CaAgCoF6 (P-31c); PBE+U; net magnetization 0.44 μB/atom
RhCo2Ni (Pmm2), +2.4% strain along the [010] axis, no transverse cell relaxation; PBE; net magnetization 1.22 μB/atom